the reaction Ru(C6H6)(chd)* → Ru(C6H6)* + chd* on Ru/Si-terminated CsCl-type RuSi(110) (chd: 1,3-cyclohexadiene) was studied in RPBE//rev-vdW-DF2 (remark: this method puts whole depositions too far uphill), where its reaction energy for separately adsorbed reactants and products equals -1.32 eV.
Within r2SCAN-D4//ωB97X-D3(BJ), the gas-phase dissociation AsH2(iPr) → AsH(iPr) + H (remark: not checked against measurements) is found to have a BDE at 0 K of 3.02 eV.
Within r2SCAN-D4//ωB97X-D3(BJ), the gas-phase ligand exchange Cu(iPr-amd) + Al(CH3)2Cl → CuCl + Al(iPr-amd)(CH3)2 (iPr-amd: N,N'-diisopropylacetamidinate) (remark: not checked against measurements) is found to have an enthalpy of the singlet transition state for step 2 of 2 relative to the separated reactants at 298 K of -236.0 kJ mol⁻¹.
Within rev-vdW-DF2, N-precovered (8.2 nm⁻²), Al-terminated θ-CuAl2(001) with adsorbed CH3 (1.46 nm² cell) (remark: this method missed its lab check on clean surfaces; the surface itself rearranges; the search may have missed a lower arrangement of the layer; may include a further rebuilding of the surface) is found to have an adsorption energy (negative values indicate binding) of -2.34 eV and an adsorption energy difference from the bare surface (positive if weaker) of -0.06 eV.
Within r2SCAN-D4/SMD//B3LYP-D4, the aqueous cleavage of the Si-O bond of Si(OSiH3)(OH)F-OSiH3 (a cluster model of SiO2) by acid hydrolysis with H3O⁺ (3 further explicit waters, etchant at 1 mol/L, associative path) (remark: this method missed its lab check; probably too high, as the hydronium must stay beside the bond) is found to have a Gibbs energy of activation at 25 °C taken as the largest increase from the reactants or any preceding minimum of 77.5 kJ mol⁻¹ and a base-10 logarithm of the per-bond Eyring rate in s⁻¹ at 25 °C and an etchant concentration of 1 mol L⁻¹ of -0.8.
A Se atom (bonded to 2 C) of gaseous diethylselenium (SeEt2) (isolated molecule) was studied in RPBE ΔSCF on r2SCAN+rVV10 geometries (remark: its lab check passed, but lacked some of these elements; its calibration, in a metal, may not carry over), where its Se 3d5/2 CEBE (vs. vacuum, calibrated to one measured line) equals 60.58 eV.
Within optB88-vdW//rev-vdW-DF2, NH2 adsorbed on a (111) rhodium surface already carrying 1.9 acetylacetonate groups per square nanometer (1.57 nm² cell, acac: acetylacetonate) (remark: the same calculation in rev-vdW-DF2 missed its lab check on clean surfaces) is found to have a formation energy ΔEf with respect to gaseous NH3 and H2 of -0.55 eV.
C2H4 adsorbate on a fluorinated wurtzite-type ZnO(10-10) slab, 11.9 F atoms/nm² (coverage 0.75 per nm², intact) was studied in HSE06-D3//r2SCAN+rVV10 (remark: not checked against measurements; the surface is metastable, as it has a lower form; a bond of the surface opens), where its E_ads (negative for stable adsorption) equals -0.63 eV.
the aqueous ligand substitution [TaO(OH)3(H2O)2] + H⁺ + Cl⁻ → [TaCl(OH)4(H2O)] + H2O was studied in ωB97M-V/SMD//B3LYP-D4 with no outer waters and a literature proton hydration energy (remark: not checked against measurements, and ωB97M-V/SMD's mean absolute error on binding constants is 8.1 log units), where its logarithm of the equilibrium constant (log_10 K) at 25 °C equals 7.3 and its standard-state reaction Gibbs free energy (25 °C) equals -41.7 kJ mol⁻¹.
Within r2SCAN-D4/SMD//B3LYP-D4, the aq. reaction forming B(OH)2(NH2) plus Si(OH)4 from NH3 plus Si(OH)3(OB(OH)2) (undissociated molecules at 1 mol/L in pure water, no explicit solvent) (remark: checked against only a few measurements) is found to have a ΔG at 25 °C of 18.5 kJ mol⁻¹.
Within HSE06-D3(BJ) on r2SCAN+rVV10 geometries, one Br atom on free-standing monolayer h-BN with a divacancy (remark: barely checked against measurements) is found to have an E(host) + E(free atom) − E(host + atom) at the lowest-energy site of 3.72 eV, an energy relative to ½ Br2 (at its deepest site) of -2.57 eV and an energy relative to an adatom on the pristine sheet (at its deepest site) of -3.29 eV.
gaseous SbCl3(C2H4) was studied in PBE0-D3(BJ), where its central-atom-to-ligand Sb-Cl distance equals 2.348 Å, its shortest Sb-C bond in the coordination sphere of the central atom equals 3.381 Å, its longest antimony-carbon distance from centre to ligand equals 3.434 Å, its IAO net atomic charge on the central antimony atom equals 1.08 e and its atoms-in-molecules (AIM) charge of the central Sb atom equals 1.61 e.
An In atom (bonded to 6 O at 2.13 to 2.32 Å) in a-InZnO (In:Zn = 1:3) (defect-free, quenched sample 3) was studied in LAK on r2SCAN geometries (remark: such values missed their lab check, which had only other elements; a learned potential made the glass), where its C_Q(¹¹⁵In) equals -165 MHz.
A vacancy on P's site in zinc-blende GaP (space group F-43m) (charge +1, no free-carrier scattering, 1e20 defects/cm³) was studied in PBEsol (partly with r2SCAN force constants) + T-matrix and Boltzmann transport (remark: the same calculation in r2SCAN missed its lab check on dopants that give free carriers; the defect's scattering is probably a little low; a lower structure may have been missed; this charge state may not be the stable one; rough, as an atom is too loosely held to be harmonic), where its LTC at room temperature with a 20 nm boundary MFP equals 5.71 W/m·K, its LTC at room temperature with a 100 nm boundary MFP equals 10.1 W/m·K and its LTC at room temperature with a 1000 nm boundary MFP equals 13.7 W/m·K.
Within r2SCAN on r2SCAN+rVV10 geometries, an O atom (in C9H24HfN3O3; bonded to H and O) of the adsorbed product of the step O-Hf(NEtMe)3* + O3 → O-Hf(NEtMe)2(NMeCHMe-OOOH)* (earlier: Hf(NEtMe)4 binds at O-H and loses NEtMe as HNEtMe) on α-cristobalite SiO2(101) surface with 4.9 single silanol groups per nm² (coverage 0.61 per nm²) (remark: the product may have lower forms) is found to have a ground-state QTAIM charge of O of -0.59 e.
Within HSE06 on r2SCAN+rVV10 geometries, wurtzite Al0.75Sc0.25N with Zn on 2.08% of the cation sites and O on 2.08% of the anion sites (stress-free, one quasi-random Al35Sc12ZnN47O cell, lowest unconstrained path found for polarization reversal in 48 formula units) (remark: not checked against measurements) is found to have a ferroelectric switching barrier of 75.2 meV per formula unit.